Calculated properties

HISS predicts that oxygen interstitial near the heterointerface of an amorphous SiO2 film on amorphous InGaZnO4 (1.7 Å into the amorphous InGaZnO4 from interface 2, bonded to 1 O at charge +2, bonded to 1 Ga + 1 In + 1 Zn at charge -2) (remark: one site in one model; the same calculation in HSE06 missed its lab check) has a transition level above valence band of amorphous InGaZnO4 (+1/0) of 1.42 eV. TASK gives near-interface oxygen vacancy in a-Al2O3/a-InGaZnO4 (0.4 Å from interface 2 in a-Al2O3, coordinated by 2 Al and 2 In) (remark: one site in one model; a metastable level in HSE06; the same calculation in HSE06 missed its lab check) a transition level above valence band of amorphous InGaZnO4 (+1/0) of 1.83 eV.